Li8Ti12B32F (R-3m); r²SCAN; mean surface energy of the equilibrium shape: 0.71 J/m²; share of the equilibrium shape on its main form of face: 80 %; flatness of the equilibrium shape: 10.66; elongation of the equilibrium shape: 1; sphericity of the equilibrium shape: 0.43
MnSn₃O₈ (P2/c, No. 13); r2SCAN+rVV10 (remark: the crystal is unstable); energy to give off O2: 2.36 eV per molecule